Calculated properties

- NaBC (11-20) (P63/mmc, #194), 7.0 Å thick film: r²SCAN calculated band gap Eg 1.35 eV
- Y3Te2Se (110) (I4/mmm, #139), 8.9 Å thick film: HISS electronic density of states near the Fermi level (within about 0.2 eV) 0.447 states/eV per atom
- BaGa2Ge2 (P-3m1, #164): SevenNet-l3i5 (machine-learned potential) ΔEf -0.40 eV/atom
- TiTaB3 (001) (Cmcm, #63), 10.7 Å thick film: r²SCAN surface formation energy 3.82 J m-2